Cu3LaO4 (space group Pm-3n, No. 223)
functional: DFT-r2SCAN
dNN(Cu–O): 2.03 Å
dNN(La–O): 2.49 Å

KNaTiO3 (space group C2/c)
functional: DFT-r2SCAN
dNN(Ti–O): 1.76 Å
dNN(Na–O): 2.28 Å
dNN(K–O): 2.78 Å

InAg7 (space group Fm-3m, No. 225)
functional: DFT-r2SCAN
shortest Ag–Ag bond length: 2.93 Å
dNN(Ag–In): 2.93 Å

CuAg3S2 (space group I4_1/a, No. 88)
functional: DFT-r2SCAN
dNN(Cu–S): 2.16 Å
dNN(Ag–S): 2.44 Å

Hf4CaSr3O12 (space group Pm, No. 6)
functional: DFT-r2SCAN
dNN(Hf–O): 2.07 Å
dNN(Ca–O): 2.39 Å
dNN(Sr–O): 2.50 Å

ZrRhSr2O6 (space group C2/m, No. 12)
functional: DFT-r2SCAN
dNN(Rh–O): 1.98 Å
dNN(Zr–O): 2.07 Å
dNN(Sr–O): 2.56 Å

InSc3S6 (space group R3, No. 146)
functional: DFT-r2SCAN
dNN(Sc–S): 2.55 Å
dNN(In–S): 2.56 Å

K7NbS6O24 (space group R-3, No. 148)
functional: DFT-r2SCAN
dNN(S–O): 1.46 Å
dNN(Nb–O): 1.97 Å
dNN(K–O): 2.68 Å